{"formula": "CaSr2O3", "sg": "P-3m1, no. 164", "case": "Rb substituting for Sr, site fraction 1/8", "xc": "GGA-PBEsol", "net spin magnetization integrated over the cell [μB]": 0.991, "largest on-site spin moment [μB]": 0.128}
{"formula": "Mo3WN2", "sg": "P-4m2, no. 115", "case": "neutral Mo-on-W antisite defect, 24-atom supercell", "xc": "mBEEF", "D(E) averaged from about 0.4 eV below to about 0.4 eV above E_F [states/eV per atom]": 0.584}
{"formula": "WNb6CN6", "sg": "Cm, no. 8", "case": "O substituting for N (site 3 of 6), site fraction 1/12", "xc": "GGA-PBEsol", "substitution energy E_sub [eV]": -0.96}
{"formula": "Ru2B3", "sg": "P63/mmc, no. 194", "case": "Bi substituting for Ru, site fraction 1/16", "xc": "HSE", "remark": "doubtful: the cell isn't fully relaxed", "D(E) averaged from about 0.4 eV below to about 0.4 eV above E_F [states/eV per atom]": 0.196}
{"formula": "Mg3CdGe2", "sg": "Pn-3m", "xc": "SCAN", "remark": "doubtful: it includes the strain energy of another functional's geometry", "heat of formation [eV/atom]": -0.22}
{"formula": "zirconium monotelluride", "sg": "P-6m2, no. 187", "xc": "PET-OMAD-S (machine-learned potential)", "bulk modulus B_0 [GPa]": 100}
{"formula": "Pb2O3", "sg": "P21/c", "case": "(001) surface, 3.6 Å film", "xc": "r2SCAN+rVV10", "computed E_g^dir [eV]": 1.327}
{"formula": "potassium tantalum oxide", "sg": "Pm-3m, no. 221", "case": "Ag substituting for Ta, 25% Ag doping", "xc": "mTASK", "remark": "doubtful: the moment doesn't fit the electron count, so bands are partly filled on this k-mesh", "net spin magnetization integrated over the cell [μB]": 0.907, "largest on-site spin moment [μB]": 0.107}